Formula; Space group; System; Theory; Eu²⁺ 5d level depth below the CBM (est.) [eV]
olivine-type Ca2SiS4; -; -; r2SCAN+U, at the ground state's structure; 0.61
fluorite-type BaBr2; Fm-3m; -; r2SCAN+U, at the ground state's structure; 1.29
AlK5O4; I222; site: K1; r2SCAN+U ΔSCF estimate; 0.34
BeSrF4; P21/c; -; r2SCAN+U, at the ground state's structure; 0.67
AlNaK4O4; I222; site: K; r2SCAN+U ΔSCF estimate; 0.49